First-principles data

HSE06+rVV10 on r2SCAN+rVV10 geometries gives one Cu adatom on free-standing monolayer 1H-MoS2 with three vacant S columns around one ring (remark: not checked against measurements; leaving the opening costs more) an energy barrier for passing through the monolayer from the landing site of 1.51 eV.
RPBE on r2SCAN+rVV10 geometries predicts that one Pd adatom on free-standing monolayer h-BN with a four-atom hole (one N and its three neighbours) whose 6 rim atoms each carry one H (remark: not checked against measurements) has an energy barrier for passing through the monolayer from the landing site of 0.80 eV.
HSE06+rVV10 on r2SCAN+rVV10 geometries predicts that one Pd atom on free-standing monolayer 1T-PtSe2 with one Pt vacancy (remark: not checked against measurements; may not be converged; a trap on the path costs more to leave; the highest hop lies on one face, not in the crossing) has an energy barrier for penetration through the sheet from above, measured from the landing site of 0.19 eV and a bottom-to-top penetration barrier (E_b) from the as-landed adsorbed state of 1.94 eV.
r2SCAN+rVV10 gives one Y atom on free-standing graphene with a six-atom hole (one ring) whose 6 rim atoms each carry one H (remark: not checked against measurements) an energy barrier for passing through the monolayer from the landing site of 1.07 eV.
RPBE on r2SCAN+rVV10 geometries predicts that one Ga atom on suspended single-layer 1H-WSe2 with two vertically aligned Se vacancies, one per face (remark: not checked against measurements) has an energy barrier for passing through the monolayer from the landing site of 2.68 eV.
RPBE on r2SCAN+rVV10 geometries gives isolated Na atom on a suspended pristine 1H-MoTe2 monolayer (remark: not checked against measurements) an energy barrier for passing through the monolayer from the landing site of 3.51 eV.
HSE06+rVV10 on r2SCAN+rVV10 geometries gives one Ag atom on a free-standing trigonal-prismatic (1H) MoS2 monolayer with two adjacent S top-bottom pairs missing (remark: not checked against measurements) an energy barrier for passing through the monolayer from the landing site of 2.74 eV.
r2SCAN+rVV10 gives one Fe atom on free-standing monolayer 1H-MoSe2 with two Se vacancies, one in each face and as close as they can be (remark: not checked against measurements; assumes that the spin changes freely; leaving the opening costs more) an energy barrier for passing through the monolayer from the landing site of 1.61 eV.
r2SCAN+rVV10 predicts that one Cr atom on free-standing graphene with a six-atom hole (one ring) whose 6 rim atoms each carry one F (remark: not checked against measurements; a trap on the path costs more to leave) has an energy barrier for passing through the monolayer from the landing site of 0.65 eV.
rev-vdW-DF2 on r2SCAN+rVV10 geometries predicts that one Zn atom on free-standing monolayer h-BN with a single N vacancy (remark: not checked against measurements) has an energy barrier for penetration through the sheet from above, measured from the landing site of 3.60 eV and a bottom-to-top penetration barrier (E_b) from the as-landed adsorbed state of 3.60 eV.
RPBE on r2SCAN+rVV10 geometries predicts that Ir adatom on free-standing 1H-MoTe2 monolayer with a Mo monovacancy (remark: not checked against measurements; a trap on the path costs more to leave; leaving the opening costs more) has an energy barrier for passing through the monolayer from the landing site of 0.53 eV.
rev-vdW-DF2 on r2SCAN+rVV10 geometries predicts that one In atom on free-standing monolayer 1T-HfS2 with two S vacancies, one in each face and as close as they can be (remark: not checked against measurements; assumes that the spin changes freely) has an energy barrier for passing through the monolayer from the landing site of 1.75 eV.
rev-vdW-DF2 on r2SCAN+rVV10 geometries gives Sc adatom on free-standing graphene with a tetravacancy (one C and its three nearest neighbours removed) (remark: not checked against measurements; a trap on the path costs more to leave; leaving the opening costs more) an energy barrier for passing through the monolayer from the landing site of 0.09 eV.
HSE06+rVV10 on r2SCAN+rVV10 geometries predicts that one Sb adatom on free-standing monolayer h-BN with a four-atom hole (one N and its three neighbours) whose 6 rim atoms each carry one H (remark: not checked against measurements; assumes that the spin changes freely) has an energy barrier for passing through the monolayer from the landing site of 2.50 eV.
HSE06+rVV10 on r2SCAN+rVV10 geometries predicts that single Hf atom on suspended single-layer 1T-PtS2 with one V_S in the top face (remark: not checked against measurements; a trap on the path costs more to leave; from below, a trap on the path costs more to leave; assumes that the spin changes freely) has an energy barrier for penetration through the sheet from above, measured from the landing site of 3.07 eV and a bottom-to-top penetration barrier (E_b) from the as-landed adsorbed state of 0.27 eV.
HSE06+rVV10 on r2SCAN+rVV10 geometries predicts that Pt adatom on free-standing O-doped 1H-MoSe2 monolayer (one upper-face Se replaced by O) (remark: not checked against measurements) has an energy barrier for penetration through the sheet from above, measured from the landing site of 1.67 eV and a bottom-to-top penetration barrier (E_b) from the as-landed adsorbed state of 1.95 eV.